At the PBEsol level, a ZrNi5Al4(110) slab (space group P4/mmm) (4.1 Å thick film) shows a vacuum work function of 4.45 eV. At the PBEsol level, an ordered Mg0.5Cd0.5Se(11-20) slab (space group R-3m) (7.9 Å thick film) shows an ionization potential of 5.07 eV. At the HISS level, S substituting for O (site 1 of 2) in NaLa2TaO6 (space group R3) (1 in 24) (remark: doubtful: the cell isn't fully relaxed) shows a calculated largest eigenvalue gap in the neighborhood of the Fermi level of 5.742 eV and a calculated ε(lowest unoccupied) − ε(highest occupied) of 5.742 eV. At the r2SCAN+D3(BJ) level, a MgB2C2(001) slab (space group Pnnm) (9.7 Å thick film) shows an E_vac − E_CBM of 3.62 eV. According to PBEsol, a (001) film of BiF2Cl (about 14 Å thick (on the ordered crystal's own axes), with Br for the outermost F) has an E_vac − E_CBM of 4.63 eV. At the PBEsol level, the (110) surface of Ti3NbFe2 (space group P4/mmm) (4.1 Å film) shows a D(E) averaged from about 0.2 eV below to about 0.2 eV above E_F of 1.026 states/eV per atom. At the rev-vdW-DF2 level, an ordered Si0.5Ge0.25Sn0.25(100) slab (space group Ama2) (H-passivated thin film, t = 8.0 Å) shows an E_vac − E_CBM of 3.74 eV. According to PBEsol, KHI2 (space group I4/mcm) has a Debye temperature from elastic constants of 129.9 K. At the optB88-vdW level, Nb-site As in L12 NbRu3 (1 of 8 replaced) shows a D(E) averaged from about 0.4 eV below to about 0.4 eV above E_F of 1.082 states/eV per atom. At the PBEsol level, an ordered Ba0.5Ca0.5ZnGe(11-20) slab (space group P-3m1) (6.5 Å thick film) shows a calculated bandgap energy of 0.00 eV. According to SCAN+rVV10, the (001) surface of ZnAs2 (space group P43212) (9.7 Å film) (remark: doubtful: it includes the strain energy of another functional's geometry) has an E_surf of 0.53 J/m^2. According to PBEsol, a rock-salt AgBr(110) slab (14.0 Å thick film) has an ionization potential of 5.35 eV. When AgBr (Fm-3m) is measured, the ionisation energy is 6 eV (p-type). At the PET-MAD-S 1.6 (machine-learned potential) level, Ga-site Si in Ir3Ga2Al (space group P4/mmm) (1 of 8 replaced) shows a substitutional energy of 0.08 eV. According to PBEsol, Mo2N3 (space group Cm) has a bulk modulus K of 259 GPa. At the r2SCAN+D3(BJ) level, a neutral P-on-N antisite (next to 3 Al and 1 Ga) in GaAl6N3P4 (space group R3m) (42-atom cell, from the pure elements) shows a ΔE_f of -0.12 eV. According to r2SCAN+rVV10, a CdSbO2Cl(110) slab (space group P21/m) (13.2 Å thick film) has a calculated bandgap energy of 2.94 eV. According to LDA, the (001) surface of ZrNi2Ge3 (space group I4/mmm) (11.9 Å film) has a vacuum work function of 5.14 eV. At the PBEsol+DMFT level, Nb2FePd (space group P4/mmm) shows a largest long-lived d-shell local moment in the paramagnetic state of 0.448 Bohr magnetons and a largest instantaneous d-electron local moment of 1.808 Bohr magnetons. According to r²SCAN, a neutral Cu-on-Ta antisite defect in TaCuGaAl (space group Pmmm) (calculated in a cell of 32 atoms) has an average outward displacement of the defect's nearest neighbors of -0.053 Å and a displacement d_max of the most displaced host atom of 0.087 Å. At the PBEsol level, a Ba2HfS2Se2(001) slab (space group I4/mmm) (16.2 Å thick film) shows an E_vac − E_CBM of 4.19 eV. At the PBEsol level, a (010) film of Sr2Zn3O5 (about 8 Å thick (on the ordered crystal's own axes), with Cd for the outermost Zn) shows an ionization potential of 4.34 eV. According to HSEsol, a neutral Se vacancy in Ni3InSnSe2 (space group R-3m) (28-atom cell) has a D(E) averaged from about 0.4 eV below to about 0.4 eV above E_F of 0.357 states/eV per atom. According to r2SCAN+SOC, NaLi2Nb3Rh3In3 (space group Imm2) has a V/N of 16.2 Å3/atom. According to r²SCAN, Mn2N (space group P-31m) has a unit-cell edge length a of 4.865 Å and a lattice constant c of 4.369 Å.